First-principles data

Q: What does DFT-r2SCAN give for Ta2Nb2AsN3 in Pmm2 (+1.6% biaxial strain in the (001) plane)?
A: The maximum first-shell N–neighbour separation r_max is 2.317 Å and the out-of-plane strain ε_⊥ for the (001) orientation is -1.006 %.

Task: estimate the DFT-r2SCAN result for AlBN2 in No. 31 (at 16 gigapascals).
Answer: maximum first-shell N–neighbour separation r_max 1.842 Å and volumetric change -5.426 %

Q: What does DFT-PBEsol give for ScGaAlN3 in No. 44 (uniaxial [010] strain of +1.5%)?
A: The maximum first-shell N–neighbour separation r_max is 2.206 Å and the average lateral strain is -0.388 %.

Task: estimate the DFT-HSE06 result for ScMoN3 in No. 40.
Answer: maximum first-shell N–neighbour separation r_max 1.946 Å

Task: estimate the r2SCAN+D3(BJ) result for AgNCO in No. 63 ((010) plane strained biaxially by +0.8%).
Answer: maximum first-shell N–neighbour separation r_max 1.230 Å

Task: estimate the DFT-PBEsol result for Sc2AlN3 in No. 71 (at 2.5 gigapascals).
Answer: maximum first-shell N–neighbour separation r_max 2.226 Å and volumetric change -1.096 %

Task: estimate the DFT-r2SCAN result for wurtzite-derived Mg2PN3 ((100) plane strained biaxially by -2%).
Answer: maximum first-shell N–neighbour separation r_max 1.672 Å and out-of-plane strain ε_⊥ for the (100) orientation 1.469 %

Q: What does DFT-r2SCAN give for CdN6 in C2 (+1.2% uniaxial strain along [100])?
A: The maximum first-shell N–neighbour separation r_max is 1.200 Å and the average lateral strain is -0.130 %.

Task: estimate the DFT-HSE06 result for Si2CN4 in No. 41.
Answer: maximum first-shell N–neighbour separation r_max 1.729 Å

Q: What does DFT-r2SCAN give for AlB2N3 in No. 156 (uniaxial [11-20] strain of +0.5%) (remark: doubtful: a label or description may not fit the structure that was computed)?
A: The maximum first-shell N–neighbour separation r_max is 1.683 Å.

Q: What does DFT-r2SCAN give for ordered Ga0.5Al0.5N in No. 59 ((100) plane strained biaxially by -1%)?
A: The maximum first-shell N–neighbour separation r_max is 2.109 Å and the out-of-plane strain ε_⊥ for the (100) orientation is 0.371 %.

Q: What does DFT-r2SCAN give for Zn2PN3 in No. 36 ((010) plane strained biaxially by -2%)?
A: The maximum first-shell N–neighbour separation r_max is 1.700 Å and the out-of-plane strain ε_⊥ for the (010) orientation is 1.560 %.

Q: What does rVV10 give for CH2N4 in P1 (at 2 GPa)?
A: The maximum first-shell N–neighbour separation r_max is 1.367 Å and the volumetric change is -9.283 %.

Task: estimate the DFT-r2SCAN result for Ge2N2O in No. 36.
Answer: maximum first-shell N–neighbour separation r_max 1.832 Å

Task: estimate the DFT-r2SCAN result for GaAl3N3As in Pm (-0.8% uniaxial strain along [100]).
Answer: maximum first-shell N–neighbour separation r_max 2.166 Å and average lateral strain 0.182 %

Task: estimate the DFT-HSE06 result for iridium dinitride in No. 14 (uniaxial [100] strain of +1.5%).
Answer: maximum first-shell N–neighbour separation r_max 1.417 Å and average lateral strain -0.259 %